crystal, symmetry, case, method, remark, result
Ba2FeNbO6, "P4/mmm, No. 123", started as P4/mmm, MACE-MPA-0 (machine-learned potential), -, elastic stiffness coefficient c44 82.06 GPa; Hill-averaged Poisson ratio 0.264; isotropic aggregate V_P 6.258 km/s; v_t (polycrystal) 3.546 km/s; Θ_D (elastic) 487.2 K
CdCu7, "Fm-3m, No. 225", at 20 GPa, DFT (PBEsol), -, electronic density of states near the Fermi level (within about 0.2 eV) 0.291 states/eV per atom
Sr2RhFeSi2, P-4m2, -, SevenNet-l3i5 (machine-learned potential), -, formation energy -0.58 eV atom⁻¹
NbW4, I4/m, -, DFT (r2SCAN), -, B_0 287 GPa
hexagonal MoSi2, -, -1.5% uniaxial strain along [0001], SevenNet-0 (machine-learned potential), -, "total energy per atom referenced to zero strain 0.719 meV per atom; σ (uniaxial, tension positive) -1.206 GPa"
ordered SrNiSn0.5Si1.5, "Cm, No. 8", -0.75% uniaxial strain along [100], SG4, -, calculated bandgap 0.00 eV
As2Te5, "C2/m, No. 12", -, rev-vdW-DF2, -, electronic density of states near the Fermi level (within about 0.2 eV) 0.138 states/eV per atom
Au2CrNi, "I-4m2, No. 119", "-3.6% uniaxial strain along [110], other dimensions held", DFT (PBEsol), -, "electronic density of states near the Fermi level (within about 0.4 eV) 0.846 states/eV per atom; maximum site-projected spin moment 3.072 μ_B; σ (uniaxial, tension positive) -12.98 GPa"
CaCl6CsSb, "P312, No. 149", +0.5% biaxial strain in the (0001) plane, hybrid DFT (HSE06), -, lattice parameter a 7.144 Å; cell length c 7.612 Å; mass density 2.505 g cm⁻³; mean distance to the closest neighbouring atom 2.770 Å; minimum first-shell distance around Sb 2.662 Å; longest Sb–X distance (X = first-shell neighbor) 2.662 Å
HfIrO6Sr2, "C2/m, No. 12", -, DFT (PBEsol), -, mean atomic volume 12.8 Å3/atom
Al2As3In2N, "Amm2, No. 38", +6.75% shear strain between [100] and [001], optB88-vdW, "doubtful: the average over energy may be far from the value at the Fermi level itself, and can even change the other way", electronic density of states near the Fermi level (within about 0.2 eV) 0.137 states/eV per atom
ordered Sc0.6Ga0.4N, "I-4m2, No. 119", -, DFT (r2SCAN), -, lattice parameter a 3.341 Å; cell length c 23.75 Å; mass density 4.315 g cm⁻³; mean distance to the closest neighbouring atom 2.039 Å; minimum first-shell distance around N 1.983 Å; longest N–X distance (X = first-shell neighbor) 2.100 Å